First-principles data

Formula  Space group  System  Theory  (001)[100] ideal shear strength [GPa]  Critical shear strain γ_c at peak stress [%]
tetragonal Ba3Ta4O12  P4/mmm  plane: (0 0 1), along: 1 0 0  DFT (r2SCAN)  22.6  22
tetragonal Sc2ReOs4IrB2  P4/mbm  plane: (0 0 1), along: 1 0 0  DFT (r2SCAN)  24.9  19
MgNi4Al6SiO16  I-42d  plane: (0 0 1), along: 1 0 0  DFT (r2SCAN)  28.9  25